Relaxed structures from a DFT study of interstitial Cu at the P core of the 30° Shockley partial in InP (F-43m)

They can include metastable forms and reference structures, such as a clean host or a free molecule. Learned potentials proposed many of the starting structures, and made any amorphous part.

The defect in the dipole's cell (CuIn288P288, net moment 1 μB), relaxed in r2SCAN:
577
Lattice="22.3452 -20.4671 0.9988 21.172 20.4671 -0.9253 0 0 16.707" pbc="T T T"
P 13.011 9.787 -0.404
In 27.553 7.233 -0.253
P 27.524 9.786 -0.253
In 15.439 10.626 -0.275
In 29.918 10.667 -0.341
P 15.471 13.19 -0.251
P 17.901 6.387 -0.226
P 25.15 6.379 -0.191
In 20.317 7.228 -0.189
P 20.293 9.785 -0.205
In 22.707 10.636 -0.2
P 22.715 13.193 -0.161
In 17.897 14.038 -0.171
In 25.124 14.054 -0.196
In 25.219 3.826 -0.131
P 17.968 16.597 -0.078
P 25.167 16.61 -0.112
In 20.394 17.465 -0.052
In 15.766 0.427 0.023
In 22.948 0.417 0.029
P 13.389 -0.434 0.106
In 28.003 -2.987 0.241
In 13.49 -2.989 0.274
P 30.532 -7.234 0.395
P 32.972 -3.748 0.376
In 11.164 -6.454 0.465
In 32.951 -6.336 0.488
P 11.134 -3.925 0.464
P 8.746 -7.261 0.623
In 6.399 -2.971 0.748
In 35.415 -2.966 0.84
P 6.498 -0.411 0.91
In 4.133 0.444 0.988
P 42.945 -0.443 1.114
In 40.563 0.428 1.17
P 4.414 2.995 1.25
P 35.653 -0.42 1.266
In 6.866 3.822 1.318
P 6.927 6.386 1.428
In 35.965 3.911 1.51
P 35.982 6.45 1.555
In 9.367 7.194 1.616
P 11.89 2.93 1.735
P 33.548 3.155 1.719
In 31.148 7.303 1.703
P 31.135 9.844 1.732
In 11.799 10.661 1.666
In 14.299 3.823 1.846
P 14.249 6.384 1.766
P 28.766 6.398 1.832
P 16.66 9.787 1.825
In 26.314 10.631 1.842
In 28.814 3.844 1.888
P 21.529 6.377 1.906
In 16.672 7.227 1.852
In 23.937 7.226 1.897
P 23.908 9.78 1.886
In 19.081 10.632 1.882
P 19.101 13.192 1.919
P 26.307 13.182 1.881
In 21.518 14.047 1.936
P 19.187 2.976 1.955
P 26.428 2.972 1.963
In 21.596 3.821 1.971
P 21.579 16.605 2.03
In 23.996 17.475 2
P 9.918 -0.609 2.132
P 31.309 -0.452 2.055
P 24.186 -0.442 2.114
In 19.329 0.424 2.12
In 26.578 0.42 2.08
P 16.927 -0.424 2.158
In 12.194 0.418 2.215
In 33.547 0.677 2.159
P 19.534 -17.481 2.295
In 21.945 -16.617 2.253
P 22.012 -14.059 2.337
In 24.43 -13.208 2.347
In 22.001 -6.391 2.339
P 21.936 -3.836 2.262
In 17.082 -2.976 2.287
In 24.347 -2.994 2.273
In 17.216 -13.181 2.394
P 17.211 -10.632 2.422
P 24.452 -10.649 2.375
In 19.619 -9.788 2.374
In 26.874 -9.809 2.422
P 19.591 -7.234 2.354
P 26.864 -7.247 2.388
In 14.745 -6.382 2.434
P 14.683 -3.828 2.379
P 29.243 -3.838 2.364
In 31.667 -2.981 2.417
In 12.373 -9.785 2.55
In 29.286 -6.402 2.464
P 31.732 -10.692 2.564
P 12.345 -7.236 2.578
P 34.167 -7.226 2.603
In 9.948 -3.076 2.588
In 7.535 -6.433 2.726
In 36.603 -6.414 2.827
P 7.548 -3.893 2.808
P 36.662 -3.849 2.913
In 39.112 -3.019 3.015
In 7.802 0.444 2.998
P 2.992 -0.432 3.096
P 39.364 -0.466 3.238
In 0.602 0.433 3.157
In 37 0.405 3.324
P 8.106 2.967 3.422
P 37.117 2.972 3.563
P 10.585 6.312 3.735
In 34.78 7.286 3.654
In 10.576 3.724 3.755
In 32.346 4.01 3.809
P 32.349 6.527 3.797
In 13.002 7.206 3.836
P 13.01 9.783 3.776
In 29.928 10.663 3.837
In 27.554 7.245 3.923
P 27.527 9.796 3.923
In 15.435 10.631 3.903
P 15.461 13.198 3.929
P 15.535 2.968 3.97
P 30.019 2.987 3.974
In 17.955 3.818 4.029
In 25.215 3.827 4.043
P 17.893 6.376 3.953
P 25.154 6.381 3.983
In 20.311 7.223 3.99
P 20.291 9.78 3.972
In 22.705 10.634 3.979
P 22.717 13.192 4.018
In 17.889 14.037 4.01
In 25.128 14.052 3.985
In 30.098 0.423 4.136
P 22.818 2.97 4.066
P 17.951 16.597 4.11
P 25.18 16.61 4.074
In 20.376 17.464 4.126
P 27.735 -0.456 4.205
P 20.581 -0.436 4.194
In 15.698 0.421 4.246
In 22.973 0.418 4.186
P 23.135 -17.475 4.339
In 25.561 -16.617 4.344
In 20.717 -2.987 4.34
In 18.344 -16.618 4.394
P 25.634 -14.057 4.438
In 20.809 -13.205 4.43
P 23.216 -7.243 4.434
In 18.379 -6.39 4.441
P 18.316 -3.838 4.364
P 25.573 -3.848 4.38
In 27.989 -3.002 4.427
P 13.287 -0.434 4.391
P 18.399 -14.06 4.47
In 28.061 -13.216 4.507
P 28.093 -10.65 4.523
P 20.821 -10.647 4.46
In 16.004 -9.789 4.517
In 23.236 -9.8 4.459
P 15.976 -7.24 4.501
In 25.634 -6.406 4.465
In 13.484 -2.984 4.477
P 13.602 -10.642 4.604
In 30.522 -9.81 4.633
P 30.532 -7.232 4.574
P 32.985 -3.756 4.559
In 11.134 -6.386 4.684
In 32.954 -6.345 4.667
P 11.091 -3.823 4.736
P 8.74 -7.259 4.804
In 6.424 -3.003 4.933
In 35.444 -3.001 5.003
P 6.649 -0.442 5.106
In 4.24 0.434 5.178
P 42.885 -0.442 5.288
In 33.545 0.67 5.306
P 35.782 -0.468 5.411
In 40.5 0.431 5.365
P 4.431 2.99 5.43
In 6.872 3.832 5.5
P 6.928 6.392 5.605
In 35.971 3.906 5.662
P 35.982 6.445 5.726
In 9.366 7.201 5.794
In 11.798 10.662 5.844
P 11.838 2.878 5.927
P 33.562 3.132 5.853
P 14.232 6.353 5.947
In 31.139 7.305 5.908
P 31.134 9.841 5.917
In 14.272 3.783 6.031
In 28.799 3.848 6.048
P 28.758 6.399 6.007
In 16.658 7.21 6.028
P 16.652 9.774 5.999
In 26.316 10.627 6.022
P 19.201 2.976 6.127
P 26.416 2.97 6.137
In 21.608 3.823 6.148
P 21.533 6.378 6.082
In 23.942 7.225 6.072
P 23.908 9.779 6.064
In 19.074 10.623 6.058
P 19.097 13.182 6.093
P 26.305 13.178 6.065
In 21.513 14.042 6.111
P 31.428 -0.409 6.2
P 21.57 16.6 6.2
In 23.982 17.475 6.172
P 17.006 -0.441 6.285
P 24.157 -0.448 6.297
In 19.388 0.426 6.271
In 26.539 0.418 6.28
In 21.933 -16.615 6.433
P 21.932 -3.84 6.439
P 19.518 -17.48 6.477
P 22.005 -14.057 6.515
In 24.423 -13.203 6.524
P 19.589 -7.238 6.531
In 21.999 -6.394 6.517
P 14.73 -3.866 6.528
P 29.257 -3.823 6.541
In 17.116 -2.993 6.452
In 24.342 -2.998 6.452
In 17.216 -13.185 6.568
P 17.209 -10.635 6.599
P 24.45 -10.644 6.552
In 19.618 -9.791 6.551
In 26.873 -9.804 6.604
P 26.868 -7.241 6.567
In 14.771 -6.416 6.599
In 29.291 -6.391 6.643
In 31.681 -2.947 6.589
In 12.11 0.387 6.555
P 31.731 -10.688 6.742
In 12.387 -9.838 6.703
P 12.381 -7.301 6.703
P 34.164 -7.227 6.785
In 7.537 -6.447 6.915
In 9.937 -3.109 6.93
In 36.596 -6.405 7.012
P 7.532 -3.904 7.018
P 36.641 -3.839 7.116
In 39.084 -2.999 7.197
P 2.972 -0.43 7.226
In 0.587 0.437 7.294
In 7.671 0.438 7.297
P 39.265 -0.439 7.43
In 36.88 0.467 7.574
P 8.089 2.963 7.604
P 9.935 -0.635 7.768
P 37.09 3.014 7.753
In 34.773 7.264 7.837
P 10.577 6.315 7.912
In 10.566 3.73 7.951
In 32.349 3.906 7.973
P 32.359 6.452 7.962
In 12.998 7.206 8.014
P 13.008 9.782 7.952
In 29.917 10.648 8.02
P 15.564 2.971 8.14
P 29.991 3 8.138
P 17.901 6.386 8.127
In 27.552 7.228 8.108
P 20.29 9.782 8.149
P 27.521 9.78 8.103
In 15.435 10.627 8.078
P 15.464 13.192 8.101
P 22.823 2.968 8.247
In 17.975 3.832 8.198
In 25.222 3.824 8.228
P 25.15 6.377 8.163
In 20.318 7.227 8.165
In 22.703 10.63 8.156
P 22.705 13.186 8.196
In 17.889 14.038 8.18
In 25.114 14.04 8.164
In 30.159 0.458 8.252
P 17.952 16.598 8.271
P 25.136 16.593 8.252
In 20.375 17.467 8.297
P 20.575 -0.435 8.385
P 27.778 -0.442 8.354
In 15.87 0.435 8.376
In 22.967 0.416 8.379
P 23.132 -17.474 8.511
In 25.558 -16.613 8.517
P 18.321 -3.841 8.548
In 20.72 -2.987 8.52
P 13.536 -0.492 8.475
In 18.329 -16.612 8.576
P 18.392 -14.055 8.65
P 25.631 -14.055 8.611
In 20.803 -13.202 8.609
P 20.82 -10.645 8.638
In 23.234 -9.797 8.637
P 23.216 -7.24 8.612
In 18.379 -6.395 8.621
In 25.634 -6.399 8.642
P 25.576 -3.842 8.556
In 13.561 -3.046 8.636
In 27.993 -2.988 8.6
In 28.061 -13.223 8.69
P 28.092 -10.656 8.702
In 15.999 -9.803 8.698
P 15.977 -7.252 8.686
P 32.976 -3.751 8.736
P 13.595 -10.659 8.786
In 30.519 -9.809 8.811
P 30.53 -7.233 8.752
In 11.188 -6.574 8.83
In 32.949 -6.336 8.844
P 11.24 -4.062 8.852
P 8.746 -7.281 8.984
In 6.359 -3.003 9.119
In 35.417 -2.934 9.2
P 6.398 -0.445 9.297
P 42.901 -0.439 9.443
In 4.062 0.465 9.37
In 40.517 0.43 9.504
P 35.607 -0.396 9.614
P 4.407 3.002 9.614
In 6.87 3.814 9.694
P 6.925 6.378 9.79
In 35.927 3.892 9.874
P 35.975 6.437 9.915
P 9.986 -0.65 10.02
P 33.524 3.123 10.049
In 9.363 7.198 9.976
In 11.796 10.664 10.021
P 11.902 2.911 10.076
P 14.25 6.377 10.118
In 31.15 7.283 10.062
P 31.14 9.823 10.087
In 14.311 3.816 10.2
P 28.767 6.384 10.188
In 16.672 7.226 10.205
P 16.657 9.786 10.176
P 23.913 9.783 10.241
In 19.077 10.631 10.235
In 26.321 10.634 10.199
P 26.317 13.187 10.236
P 19.203 2.979 10.305
P 26.431 2.967 10.32
In 21.61 3.826 10.325
In 28.824 3.829 10.258
P 21.536 6.381 10.26
In 23.945 7.228 10.253
P 19.091 13.19 10.271
In 21.506 14.044 10.29
P 31.267 -0.459 10.353
In 26.579 0.415 10.443
P 21.553 16.6 10.381
In 23.963 17.47 10.357
P 17.013 -0.435 10.497
P 24.185 -0.443 10.475
In 12.268 0.394 10.484
In 19.394 0.43 10.474
P 19.515 -17.481 10.648
In 21.926 -16.614 10.606
P 21.936 -3.837 10.621
In 17.128 -2.987 10.638
In 24.346 -2.995 10.63
P 22.002 -14.057 10.69
In 24.419 -13.206 10.701
P 24.444 -10.648 10.729
In 19.615 -9.791 10.731
P 19.59 -7.237 10.713
P 26.857 -7.249 10.744
In 22 -6.392 10.696
P 14.747 -3.869 10.733
P 29.232 -3.844 10.718
In 33.508 0.659 10.685
In 17.207 -13.188 10.752
P 17.207 -10.637 10.781
In 26.867 -9.809 10.78
In 14.775 -6.419 10.785
In 29.278 -6.404 10.82
In 9.99 -3.119 10.849
In 31.649 -2.962 10.759
P 31.729 -10.69 10.919
In 12.395 -9.857 10.902
P 12.395 -7.324 10.921
P 34.164 -7.224 10.959
In 7.548 -6.423 11.086
In 36.598 -6.405 11.179
P 7.571 -3.875 11.16
P 36.656 -3.843 11.269
In 7.83 0.39 11.264
In 39.103 -3.012 11.37
P 2.897 -0.437 11.435
In 0.528 0.441 11.498
P 39.355 -0.462 11.589
In 36.973 0.376 11.69
P 8.151 2.913 11.761
P 37.097 2.957 11.921
In 34.781 7.276 12.022
In 10.612 3.718 12.114
P 10.59 6.307 12.081
P 13.01 9.786 12.127
In 32.381 3.99 12.167
P 32.353 6.514 12.155
In 13.005 7.21 12.188
In 29.931 10.654 12.189
P 15.557 2.976 12.319
P 30.042 2.966 12.329
P 17.902 6.384 12.304
P 25.159 6.378 12.339
In 20.318 7.228 12.342
In 27.561 7.238 12.279
P 20.294 9.785 12.324
P 27.53 9.789 12.278
In 15.435 10.634 12.255
In 22.707 10.637 12.331
P 15.459 13.199 12.279
In 25.126 14.054 12.335
P 22.825 2.971 12.425
In 17.971 3.827 12.377
In 25.224 3.823 12.402
P 22.716 13.194 12.368
In 17.885 14.04 12.364
P 25.173 16.61 12.414
In 15.762 0.428 12.544
In 30.126 0.39 12.484
P 17.944 16.599 12.464
In 20.367 17.465 12.483
P 13.382 -0.454 12.621
P 27.743 -0.455 12.566
P 20.593 -0.432 12.573
In 22.987 0.419 12.558
P 23.117 -17.471 12.689
In 18.316 -16.623 12.749
In 25.545 -16.608 12.701
P 18.325 -3.836 12.736
P 25.568 -3.848 12.738
In 20.725 -2.985 12.703
P 18.392 -14.063 12.827
P 25.626 -14.05 12.791
In 20.801 -13.205 12.787
P 20.816 -10.647 12.818
In 23.231 -9.8 12.815
P 23.212 -7.242 12.792
In 18.383 -6.389 12.803
In 25.63 -6.404 12.822
In 13.514 -3.007 12.796
In 27.984 -3 12.781
In 28.058 -13.217 12.866
P 28.093 -10.652 12.877
In 16.006 -9.792 12.881
P 15.981 -7.243 12.874
P 30.535 -7.23 12.926
P 32.989 -3.736 12.903
P 13.607 -10.653 12.983
In 30.522 -9.807 12.989
In 11.162 -6.448 12.982
In 32.953 -6.324 13.017
P 11.143 -3.905 12.969
P 8.751 -7.268 13.154
In 6.409 -2.976 13.278
In 35.454 -2.979 13.369
P 6.555 -0.415 13.37
In 4.171 0.44 13.481
In 33.592 0.653 13.495
P 42.871 -0.442 13.654
In 40.488 0.428 13.722
P 35.834 -0.476 13.824
P 4.426 2.99 13.773
In 6.886 3.799 13.834
P 6.934 6.369 13.947
In 35.958 3.903 14.024
P 35.986 6.446 14.094
In 9.37 7.191 14.144
P 33.574 3.101 14.223
In 11.797 10.665 14.196
P 11.897 2.926 14.264
P 14.251 6.381 14.296
In 31.148 7.301 14.262
P 31.137 9.84 14.273
P 9.848 -0.6 14.427
In 14.306 3.819 14.381
In 28.822 3.836 14.394
P 21.534 6.379 14.435
P 28.767 6.392 14.363
In 16.673 7.228 14.38
In 23.943 7.227 14.425
P 16.66 9.787 14.35
P 23.91 9.781 14.416
In 19.081 10.631 14.41
In 26.317 10.631 14.373
P 19.101 13.189 14.445
P 26.309 13.182 14.411
P 19.198 2.979 14.483
P 26.431 2.97 14.496
In 21.605 3.824 14.502
In 21.517 14.047 14.463
In 23.991 17.478 14.521
P 31.482 -0.385 14.561
In 19.362 0.427 14.636
In 26.562 0.418 14.646
P 21.577 16.604 14.55
P 16.97 -0.428 14.651
P 24.172 -0.443 14.669
In 12.149 0.399 14.7
P 19.51 -17.481 14.825
In 21.923 -16.614 14.786
P 21.933 -3.836 14.806
In 17.099 -2.979 14.809
In 24.343 -2.994 14.812
P 22.003 -14.056 14.868
In 17.216 -13.181 14.928
In 24.42 -13.201 14.88
P 24.45 -10.642 14.905
In 19.618 -9.787 14.911
P 19.588 -7.233 14.896
P 26.87 -7.239 14.919
In 21.998 -6.391 14.877
P 14.707 -3.84 14.896
P 29.263 -3.822 14.89
In 31.68 -2.916 14.928
P 17.21 -10.63 14.964
In 26.873 -9.802 14.956
In 14.759 -6.393 14.958
In 29.293 -6.388 14.994
P 31.732 -10.695 15.093
In 12.383 -9.812 15.068
P 12.367 -7.271 15.068
P 34.163 -7.223 15.133
In 9.94 -3.07 15.081
In 7.538 -6.431 15.258
P 7.544 -3.892 15.342
In 36.598 -6.413 15.368
P 36.651 -3.851 15.472
In 7.721 0.448 15.528
In 39.091 -2.999 15.559
P 2.977 -0.427 15.573
In 0.594 0.437 15.652
P 39.31 -0.446 15.815
In 36.932 0.463 15.925
P 8.106 2.965 15.95
P 37.106 3.011 16.107
In 34.772 7.291 16.191
In 10.585 3.719 16.289
In 32.371 3.907 16.307
P 10.586 6.311 16.261
P 32.366 6.456 16.326
In 13.002 7.211 16.363
P 15.555 2.976 16.497
P 30.012 3.004 16.501
Cu 9.917 -0.626 16.638
In 30.207 0.462 16.598
P 22.818 2.97 16.602
In 17.965 3.83 16.554
P 27.819 -0.436 16.725
P 20.549 -0.431 16.75
P 23.135 -17.473 16.858
In 18.341 -16.612 16.932
In 25.562 -16.615 16.864
P 18.298 -3.828 16.911
P 25.586 -3.838 16.911
In 20.704 -2.983 16.879
P 18.401 -14.055 17.004
P 25.635 -14.056 16.961
In 20.81 -13.201 16.965
In 28.067 -13.228 17.03
P 28.096 -10.659 17.049
P 20.826 -10.644 16.993
In 23.239 -9.796 16.992
P 15.96 -7.229 17.05
P 23.223 -7.238 16.967
In 18.367 -6.383 16.98
In 25.64 -6.397 16.995
In 15.993 -9.782 17.055
P 13.586 -10.627 17.156
In 30.523 -9.812 17.162
